Computed values

Calculations on an In atom (with a share of the trapped electrons; neighbours O at 2.17, 2.23, 2.29 and 2.30 Å; nearest metal Zn at 3.01 Å; 4.04 Å from the defect) at interstitial H (charge -1; as a hydroxyl; nearest metals Ga at 2.3 Å, Zn at 2.4 Å, Zn at 2.7 Å, Ga at 2.8 Å and In at 2.9 Å) in InGaZnO₄ in a low-density amorphous state at 5.53 g/cm³ with r2SCAN (remark: such values missed their lab check, which had only other elements; a learned potential made the glass; metals trap two of the electrons, and in HSE06 such forms are almost never as stable as charge +1; the sign means little, as η is near 1) yield a C_Q (e²qQ/h) of ¹¹⁵In of -253 MHz and a η_Q of 0.99.